Calculated properties

Calculations on Fm-3m PbS(110) covered by F-43m CdS(110), lattice match 2 with r2SCAN+rVV10 yield an ideal work of separation of 0.883 J/m^2, a shortest nearest-neighbour distance across the interface of 2.57 Å and a dipole-induced potential shift at the interface of 0.691 eV.